compound	symmetry	case	functional	remark	result	expt.
Ag2CuSn(010) slab	P21/m	4.5 Å slab	PBE	doubtful: it includes the strain energy of another functional's geometry	surface energy 0.64 J/m2	-
Hf9Ta3In10	C2/m	-	r²SCAN	-	average DOS within approximately ±0.4 eV of the Fermi level 0.781 states/eV per atom	-
Pb3SeTe2	P-3m1	neutral Pb vacancy (V_Pb) (next to 3 Se and 3 Te), 24-atom simulation cell, with respect to the elemental phases	LDA	-	formation energy E_f 1.85 eV	-
GaAlNAs	P3m1	-	PBE	doubtful: it includes the strain energy of another functional's geometry	ΔEf -0.25 eV/atom	-
SnSSe	P3m1	sheet, 4 layers	PBE+D3(BJ)	-	average distance from each atom to its closest neighbor 2.638 Å; z_max − z_min of the atomic positions 20.93 Å; avg. interlayer spacing 5.967 Å	-
Ag2ClBr	R-3m	(11-20) surface, 5.9 Å film	PBE+D3(BJ)	-	theoretical Eg (direct) 0.968 eV	-
MgCd2Zn3O6	Cm	-	SevenNet-l3i5 (machine-learned potential)	-	transverse wave speed cT in a polycrystalline solid 2.340 km/s; θD^el 327.6 K	-
TaNb2N3	Cm	-	PBEsol	-	ΔEf -1.37 eV/atom	-
Zr2TiSi3O12	P2	-	r²SCAN	doubtful: it includes the strain energy of another functional's geometry	ΔEf -3.21 eV/atom	-
orthorhombic barium chloride(001) slab	-	14.0 Å slab	PBEsol	-	surface energy 0.28 J/m2	-
ZrGeO4 (zirconium germanate)	Cmmm	(010) face, 10.0 Å slab	r²SCAN	-	surface energy 1.39 J/m2	-
AgCuCl2(11-20) slab	P3m1	7.9 Å slab	PBE	-	ionization potential (IP) 5.45 eV	-
Hf2Nb4B4C	C2	-	PET-OMat-S (machine-learned potential)	-	bulk modulus B 196 GPa	-
KCaCO3F	P-6m2	neutral O vacancy, 28-atom cell, from the pure elements	MACE-MPA-0 (machine-learned potential)	-	formation energy E_f 4.44 eV	-
α-quartz SiO2	P3221	(0001) surface, 5.5 Å film	r²SCAN+rVV10	-	ionization potential (IP) 8.68 eV	SiO2 (amorphous): ionisation energy 9.4 eV
Heusler LiAg2In	-	Mg incorporated on the Ag sublattice (Mg_Ag), 1/16 substitution	vdW-DF-C09	-	average DOS within approximately ±0.4 eV of the Fermi level 0.288 states/eV per atom	-
GaAs (gallium(III) arsenide)	-	(10-10) film, ~10 Å thick, outermost As replaced by Sb	LDA	-	ionization potential (IP) 4.30 eV	-
GdS	Fm-3m	(110) surface, 9.8 Å film	PBEsol	not the ground state; doubtful	average DOS within approximately ±0.2 eV of the Fermi level 1.175 states/eV per atom; spin polarisation near the Fermi level -39.08 %	-
CoNiSi4	R-3m	-	PBEsol	-	unit cell dimension a 3.771 Å; unit cell dimension c 18.48 Å; mass per unit volume 5.032 g/cm3; average distance from each atom to its closest neighbor 2.291 Å; shortest nearest-neighbor distance 2.276 Å	-
CuCr2S4 (copper thiochromite)	I41/amd	neutral Cr vacancy (V_Cr), periodic cell with 28 atoms	PBE	-	average outward displacement of the defect's nearest neighbors 0.110 Å; largest displacement of a host atom 0.166 Å	-
RuGe	Pm-3m	Pd incorporated on the Ru sublattice (Pd_Ru), 1/16 substitution	PBEsol	-	theoretical highest occupied to lowest unoccupied eigenvalue gap 0.000 eV	-
AgCuSn	-	(001) film, about 13 Å thick, with Sb for the outermost Sn	r²SCAN+D3(BJ)	doubtful	work function φ 4.33 eV	-
Bi4Sb2Se6Te3	-	sheet	HSE06	-	electron affinity χ 4.75 eV	-
wurtzite GaP	P63mc	(10-10) surface, 6.6 Å film	PBEsol	-	surface energy 0.73 J/m2	GaP (F-43m): surface energy 2.6 J/m² (single crystal, (100) face, indentation bend fracture)